Compound & Symmetry & Theory & Hole effective mass (harmonic mean over directions) [m₀] \\
\hline
InSc$_4$N$_5$ & C2/m & r²SCAN & 0.551 \\